DFT results

gaseous Co(CO)(NO)(N2)⁺, doublet, cation of: carbonyl(dinitrogen)(nitrosyl)cobalt by ωB97X-D3(BJ) → Co–C distance 1.958 Å, shortest central atom–ligand distance d(Co–N) 1.787 Å, max. central atom-ligand distance d(Co-N) 2.045 Å, smallest angle subtended at cobalt by its carbon and nitrogen neighbours 101 degrees, maximum bond angle θ(C-Co-N) 127 degrees, ∠N–Co–N 132 degrees
intermediate of the gas-phase ligand exchange CoCp2 + AlH3 → CoHCp + AlH2Cp, doublet, with both the old and the new bonds by ωB97X-D3(BJ) → distance between the Co and C atoms whose bond is broken in the reaction 2.14 Å, Co-C MBO (bond broken on reaction) 0.93, distance between the Al and H atoms whose bond is broken in the reaction 1.73 Å, Al-H MBO (bond broken on reaction) 0.47, r_Co–H (bond formed during the reaction) 1.54 Å, Mayer bond index of the Co-H bond that the reaction creates 0.54
the gas-phase ligand exchange Co(CH2CHCH2)(CO)3 + Si2H6 → CoH(CO)3 + CH2CHCH2SiH2SiH3 by ωB97X-D3(BJ) → Co–C bond distance (reacting bond, first reactant) 1.99 Å, Mayer bond order (MBO) of the reactive Co–C bond in the first reactant 1.93, net charge on the Co atom in reactant 1 by Hirshfeld partitioning -0.02 e, length of the silicon–hydrogen bond that reacts in the second reactant 1.49 Å, Mayer bond index for the Si-H bond that reacts in the second reactant 0.95, partial atomic charge (Hirshfeld) on the reacting silicon of the second reactant 0.2 e
the gas-phase ligand exchange CoCp2 + AlH3 → CoHCp + AlH2Cp by ωB97X-D3(BJ) → Co–C bond distance (reacting bond, first reactant) 2.08 Å, Mayer bond order (MBO) of the reactive Co–C bond in the first reactant 2.18, net charge on the Co atom in reactant 1 by Hirshfeld partitioning 0.12 e, length of the aluminum–hydrogen bond that reacts in the second reactant 1.59 Å, Mayer bond index for the Al-H bond that reacts in the second reactant 0.95, Al Hirshfeld charge (reactant 2) 0.49 e
transition state of the gas-phase protolysis CoCp2 + HCOOH → Co(HCOO)Cp + CpH, on the doublet surface by ωB97X-D3(BJ) → r_Co–C (breaking bond) 2.22 Å, breaking-bond Co-C MBO 0.93, r_H–O (breaking bond) 1.23 Å, breaking-bond H-O MBO 0.44, r_Co–O (forming bond) 1.95 Å, Mayer bond order of the developing cobalt–oxygen bond 0.49
gaseous Co(CO)⁻, triplet, anion of: carbonylcobalt by ωB97X-D3(BJ) → Co–C distance 1.710 Å
an intermediate of the gas-phase ligand exchange CoCp2 + AlCl3 → CoCpCl + AlCpCl2, doublet, with both the old and the new bonds by ωB97X-D3(BJ) → distance between the Co and C atoms whose bond is broken in the reaction 2.22 Å, Co-C MBO (bond broken on reaction) 0.87, distance between the Al and Cl atoms whose bond is broken in the reaction 2.21 Å, Al-Cl MBO (bond broken on reaction) 0.76, r_Co–Cl (bond formed during the reaction) 2.26 Å, Mayer bond index of the Co-Cl bond that the reaction creates 0.58
gas-phase protolysis CoCp(CO)2 + HCl → CoCl(CO)2 + CpH by ωB97X-D3(BJ) → Co–C bond distance (reacting bond, first reactant) 2.06 Å, Mayer bond order (MBO) of the reactive Co–C bond in the first reactant 2.08, net charge on the Co atom in reactant 1 by Hirshfeld partitioning 0.00 e, length of the hydrogen–chlorine bond that reacts in the second reactant 1.28 Å, Mayer bond index for the H-Cl bond that reacts in the second reactant 0.99
gas-phase ligand-exchange TS for Co(CH2CHCH2)(CO)3 + Al(CH3)2Cl → CoCl(CO)3 + Al(CH2CHCH2)(CH3)2, step 1 of 2 along the singlet reaction coordinate by ωB97X-D3(BJ) → distance between the Co and C atoms whose bond is broken in the reaction 2.00 Å, Co-C MBO (bond broken on reaction) 0.88, distance between the Al and Cl atoms whose bond is broken in the reaction 2.15 Å, Al-Cl MBO (bond broken on reaction) 1.02, r_Co–Cl (bond formed during the reaction) 3.82 Å, Mayer bond index of the Co-Cl bond that the reaction creates 0.03
transition state of the gas-phase protolysis CoCp2 + CH3OH → Co(CH3O)Cp + CpH, on the doublet surface by ωB97X-D3(BJ) → r_Co–C (breaking bond) 2.19 Å, breaking-bond Co-C MBO 0.87, r_H–O (breaking bond) 1.37 Å, breaking-bond H-O MBO 0.27, r_Co–O (forming bond) 1.87 Å, Mayer bond order of the developing cobalt–oxygen bond 0.60
gaseous Co2(CO)8 by PBE0-D3(BJ) → r(Co-C) between the central atom and the ligand 1.768 Å, IAO partial charge of the central Co atom 0.57 e, Bader partial charge on the Co centre 0.55 e, spacing between the two central atoms 2.583 Å
transition state of the gas-phase reaction CoCp(CO)2 + Si(CH3)(OSiH3)3 → Co(CH3)(CO)2 + Si(OSiH3)3(cyclo[CHCHCHCHCH]), singlet path, step 1 of 2; second reactant: a molecular model of a methyl; surface modeled: a low-k organosilicate by ωB97X-D3(BJ) → distance between the Co and C atoms whose bond is broken in the reaction 2.04 Å, Co-C MBO (bond broken on reaction) 0.96, distance between the Si and C atoms whose bond is broken in the reaction 2.04 Å, Si-C MBO (bond broken on reaction) 0.71, r_Co–C (bond formed during the reaction) 2.07 Å, Mayer bond index of the Co-C bond that the reaction creates 0.53